At the DFT-r2SCAN level, AgSn₂ (space group Fm3̄m) shows a volumetric mass density of 7.503 g/cm^3, a mean NN distance of 2.917 angstrom, a unit-cell parameter a of 6.736 angstrom and a mean Ag-site bond distance (CN = 8) of 2.917 angstrom.
According to DFT-r2SCAN, ordered In₀.₇₅Ga₀.₂₅Bi (space group P4̄3m) has a volumetric mass density of 7.035 g/cm^3, a mean NN distance of 2.834 angstrom, a unit-cell parameter a of 6.657 angstrom and a mean Bi-site bond distance (CN = 4) of 2.884 angstrom.
At the DFT-HSE06 level, ordered Mg₀.₇₅Hg₀.₂₅Te (space group P4̄3m) (uniaxial strain ε = -1.5% along [001]) shows a volumetric mass density of 4.782 g/cm^3, a mean NN distance of 2.800 angstrom, a shortest Te–neighbor distance in the first coordination shell of 2.794 angstrom, a largest Te–ligand distance in the first coordination shell of 2.845 angstrom and a mean strain normal to the load axis of 0.599 %.
According to DFT-HSE06, ZnGeSe₃ (space group R3̄) has a volumetric mass density of 5.160 g/cm^3, a mean NN distance of 2.423 angstrom, a unit-cell parameter a of 6.442 angstrom, a c lattice constant of 20.14 angstrom and a mean Se-site bond distance (CN = 3) of 2.499 angstrom.
According to DFT-r2SCAN, SrAu₄P₂ (space group R3̄m) has a volumetric mass density of 11.10 g/cm^3, a mean NN distance of 2.636 angstrom, a unit-cell parameter a of 4.453 angstrom, a c lattice constant of 24.50 angstrom and an average distance from the Au site to its first coordination shell of 2.853 angstrom.
According to DFT-r2SCAN, YZrFeAl₃ (space group R3m) has a volumetric mass density of 4.816 g/cm^3, a mean NN distance of 2.799 angstrom, a unit-cell parameter a of 5.413 angstrom, a c lattice constant of 12.92 angstrom and a mean Y-site bond distance (CN = 16) of 3.183 angstrom.
According to DFT-r2SCAN, Au5AgSi (space group P4/mmm) has a volumetric mass density of 15.13 g/cm^3, a mean NN distance of 2.660 angstrom, a unit-cell parameter a of 4.193 angstrom, a c lattice constant of 6.997 angstrom and a mean Si-site bond distance (CN = 8) of 2.553 angstrom.
At the DFT-r2SCAN level, NbW₃Si₈ (space group Pmmm) shows a volumetric mass density of 8.786 g/cm^3, a mean NN distance of 2.616 angstrom, a unit-cell parameter a of 3.225 angstrom, a length of lattice vector b of 6.448 angstrom, a c lattice constant of 7.901 angstrom and a mean Nb-site bond distance (CN = 10) of 2.651 angstrom.
At the DFT-r2SCAN level, IrGe (space group P6₃/mmc) shows a volumetric mass density of 13.57 g/cm^3, a mean NN distance of 2.535 angstrom, a unit-cell parameter a of 3.689 angstrom, a c lattice constant of 5.499 angstrom and a mean Ge-site bond distance (CN = 6) of 2.535 angstrom.
At the DFT-PBEsol level, MgCu₂WO₆ (space group R3) shows a volumetric mass density of 6.793 g/cm^3, a mean NN distance of 1.898 angstrom, a unit-cell parameter a of 5.113 angstrom, a c lattice constant of 13.97 angstrom and an average distance from the Cu site to its first coordination shell of 1.988 angstrom.
At the DFT-HSE06 level, MgK2ZnH2F4 (space group I4/mmm) shows a volumetric mass density of 3.037 g/cm^3, a mean NN distance of 2.022 angstrom, a unit-cell parameter a of 6.035 angstrom, a c lattice constant of 7.383 angstrom, an avg. distance from F to its 2 NNs of 2.134 angstrom and an avg. distance from H to its 2 NNs of 1.846 angstrom.
According to DFT-r2SCAN, CdCu (space group P4/mmm) has a volumetric mass density of 9.322 g/cm^3, a mean NN distance of 2.731 angstrom, a unit-cell parameter a of 3.185 angstrom, a c lattice constant of 3.090 angstrom and a mean Cd-site bond distance (CN = 12) of 2.867 angstrom.
At the DFT-r2SCAN level, Mg₂Ti₃Ag (space group P4/mmm) (remark: doubtful) shows a volumetric mass density of 4.434 g/cm^3, a mean NN distance of 2.876 angstrom, a unit-cell parameter a of 3.369 angstrom, a c lattice constant of 9.901 angstrom and an average distance from the Ti site to its first coordination shell of 3.040 angstrom.
At the DFT-r2SCAN level, Cu₂La₂Sb₂N (space group I4/mmm) shows a volumetric mass density of 6.888 g/cm^3, a mean NN distance of 2.474 angstrom, a unit-cell parameter a of 4.530 angstrom, a c lattice constant of 15.57 angstrom and a mean Cu-site bond distance (CN = 2) of 2.265 angstrom.
At the DFT-PBEsol level, H₄ZnO₂Br₂ (space group C2/m) shows a volumetric mass density of 3.219 g/cm^3, a mean NN distance of 1.390 angstrom, a unit-cell parameter a of 9.183 angstrom, a length of lattice vector b of 8.494 angstrom, a c lattice constant of 3.782 angstrom and a conventional unit cell angle β of 114.0 degrees.
At the DFT-r2SCAN level, L12 Ni₃Ge (remark: doubtful) shows a volumetric mass density of 9.368 g/cm^3.
At the DFT-r2SCAN level, Ca₂V₂O₇ (space group C2/m) shows a volumetric mass density of 2.996 g/cm^3, a mean NN distance of 1.820 angstrom, a unit-cell parameter a of 7.234 angstrom, a c lattice constant of 4.965 angstrom, a conventional unit cell angle β of 102.2 degrees and a mean Ca-site bond distance (CN = 6) of 2.365 angstrom.
At the DFT-PBEsol level, LaRuAs2 (space group R-3m) shows a volumetric mass density of 8.265 g/cm^3, a mean NN distance of 2.666 angstrom, a unit-cell parameter a of 4.208 angstrom, a c lattice constant of 15.32 angstrom and a mean Ru-site bond distance (CN = 6) of 2.552 angstrom.
According to rVV10, PtSnTe₃S (space group P3m1) has a volumetric mass density of 7.447 g/cm^3, a mean NN distance of 2.807 angstrom, a unit-cell parameter a of 4.117 angstrom, a c lattice constant of 11.07 angstrom and a mean Sn-site bond distance (CN = 6) of 2.902 angstrom.
According to DFT-r2SCAN, BaMgSF₂ (space group P4mm) has a volumetric mass density of 4.171 g/cm^3, a mean NN distance of 2.325 angstrom, a unit-cell parameter a of 4.228 angstrom, a c lattice constant of 5.161 angstrom and a mean Ba-site bond distance (CN = 8) of 2.933 angstrom.
At the DFT-r2SCAN level, baddeleyite-type LuOF shows a volumetric mass density of 8.736 g/cm^3, a mean NN distance of 2.200 angstrom, a unit-cell parameter a of 5.471 angstrom, a length of lattice vector b of 5.394 angstrom, a c lattice constant of 5.490 angstrom and a conventional unit cell angle β of 99.87 degrees.
At the DFT-r2SCAN level, GeO₂ (space group P1) shows a volumetric mass density of 2.947 g/cm^3, a mean NN distance of 1.742 angstrom, a unit-cell parameter a of 5.166 angstrom, a length of lattice vector b of 7.458 angstrom, a c lattice constant of 7.462 angstrom and a mean Ge-site bond distance (CN = 4) of 1.748 angstrom. Measurements on GeO2 (phase not stated) find a density of 4.228 g/cm³ (298 K).
According to DFT-r2SCAN, Hf₃N₄ (space group R3̄m) has a volumetric mass density of 11.70 g/cm^3, a mean NN distance of 2.129 angstrom, a unit-cell parameter a of 3.395 angstrom and an average distance from the Hf site to its first coordination shell of 2.162 angstrom. In the lab, Hf3N4 (cubic (c-Hf3N4), I-43d) shows a density of 13.06 g/cm³.
At the DFT-r2SCAN level, SrMgS₂O₈ (space group R3̄) shows a volumetric mass density of 3.581 g/cm^3, a mean NN distance of 1.638 angstrom, a unit-cell parameter a of 4.794 angstrom, a c lattice constant of 21.25 angstrom and a mean Sr-site bond distance (CN = 12) of 2.834 angstrom.
At the DFT-r2SCAN level, AuAlSe2O8 (space group C2/m) shows a volumetric mass density of 4.750 g/cm^3, a mean NN distance of 1.693 angstrom, a unit-cell parameter a of 8.461 angstrom, a length of lattice vector b of 5.279 angstrom, a c lattice constant of 8.113 angstrom and a conventional unit cell angle β of 100.3 degrees.
At the DFT-r2SCAN level, SrYSn₄ (space group I4̄m2) (remark: doubtful: two programs disagree under PBEsol) shows a volumetric mass density of 5.887 g/cm^3.
At the DFT-r2SCAN level, KScO₂ (space group P4/nmm) shows a volumetric mass density of 2.898 g/cm^3, a mean NN distance of 2.138 angstrom, a unit-cell parameter a of 3.956 angstrom, a c lattice constant of 8.498 angstrom and a mean K-site bond distance (CN = 5) of 2.808 angstrom. In experiments on KScO2 (α-NaFeO2 type, R-3m), the density is 3.46 g/cm³ (powder).
At the DFT-r2SCAN level, Rb2MgICl3 (space group Immm) shows a volumetric mass density of 2.989 g/cm^3, a mean NN distance of 2.767 angstrom, a unit-cell parameter a of 5.050 angstrom, a length of lattice vector b of 5.728 angstrom, a c lattice constant of 16.46 angstrom and a mean nearest-neighbour (NN) separation for iodine of 2.864 angstrom.
According to DFT-r2SCAN, AgGa₄AlSe₈ (space group P4̄2m) has a volumetric mass density of 4.950 g/cm^3, a mean NN distance of 2.414 angstrom, a unit-cell parameter a of 5.478 angstrom, a c lattice constant of 11.69 angstrom and a mean Ga-site bond distance (CN = 4) of 2.435 angstrom.
According to DFT-r2SCAN, Cs₃Na₃H₄F₂ (space group Amm2) has a volumetric mass density of 3.058 g/cm^3, a mean NN distance of 2.446 angstrom, a unit-cell parameter a of 5.818 angstrom, a length of lattice vector b of 5.778 angstrom, a c lattice constant of 16.47 angstrom and an avg. distance from Cs to its 6 NNs of 2.974 angstrom.
According to DFT-r2SCAN, TaMoSi (space group Cmcm) has a volumetric mass density of 10.81 g/cm^3, a mean NN distance of 2.560 angstrom, a unit-cell parameter a of 3.788 angstrom, a length of lattice vector b of 9.439 angstrom, a c lattice constant of 5.242 angstrom and a mean Mo-site bond distance (CN = 6) of 2.559 angstrom.
According to DFT-r2SCAN, Sn2Ge7CSi2 (space group P1) has a volumetric mass density of 5.154 g/cm^3, a mean NN distance of 2.257 angstrom, a unit-cell parameter a of 6.838 angstrom, a length of lattice vector b of 6.839 angstrom, a c lattice constant of 6.848 angstrom and an avg. distance from Ge to its 4 NNs of 2.453 angstrom.